DFT results

| crystal | symmetry | functional | energy of mixing from AlB2N3 and AlGa2N3 in the P3m1 structure [meV/atom] |
|---|---|---|---|
| Al1 B1 Ga1 N3 | Pm | PET-OMat-S (machine-learned potential) | 99.84 |